When an O atom (neighbours Zn at 2.06 Å (which has 3 O), In at 2.13 Å (5 O), In at 2.15 Å (6 O), In at 2.19 Å (5 O); 3.25 Å from the defect) at interstitial H (charge -1; as H on metal; nearest metals Zn at 1.6 Å, Zn at 1.7 Å, In at 3.3 Å, Zn at 3.4 Å and Zn at 3.4 Å) in reduced-density amorphous InGaZnO$_{4}$ (ρ = 5.24 g cm⁻³) is calculated with r²SCAN (remark: such values missed their lab check; a learned potential made the glass; usually not the lowest form at this charge), the ¹⁷O quadrupolar coupling constant C_Q is 2.95 MHz and the electric-field-gradient (EFG) asymmetry η is 0.67.

We ran r²SCAN on an O atom (bonded to 1 In, 1 Ga and 1 Zn; 2.67 Å from the defect) at interstitial H (charge -1; as H on metal; nearest metals Zn at 1.7 Å, Zn at 1.8 Å, In at 2.4 Å, In at 3.2 Å and Ga at 3.2 Å) in amorphous In-Ga-Zn oxide (In:Ga:Zn = 4:2:3) (remark: such values missed their lab check; a learned potential made the glass; usually not the lowest form at this charge; includes a lasting rearrangement of the glass) and found that its ¹⁷O quadrupolar coupling constant C_Q is 4.89 MHz and its electric-field-gradient (EFG) asymmetry η is 0.15.

When an O atom (bonded to 1 In, 1 Ga and 2 Zn; 3.61 Å from the defect) at interstitial H (charge -1; as H on metal; nearest metals Zn at 1.6 Å, Zn at 1.7 Å, Zn at 2.9 Å, Ga at 3.2 Å and In at 3.5 Å) in amorphous InGaZnO_x (In/Ga/Zn molar ratio 1/1/4) is calculated with LAK on r2SCAN geometries (remark: such values missed their lab check; a learned potential made the glass; usually not the lowest form at this charge; includes a lasting rearrangement of the glass), the ¹⁷O quadrupolar coupling constant C_Q is 2.29 MHz.

We ran LAK on r2SCAN geometries on an O atom (bonded to 2 Ga and 2 Zn at 1.92 to 2.01 Å) in amorphous InGaZnO_x (In/Ga/Zn molar ratio 1/3/6) (defect-free, melt-quenched sample 4) (remark: such values missed their lab check; a learned potential made the glass) and found that its ¹⁷O quadrupolar coupling constant C_Q is 2.79 MHz.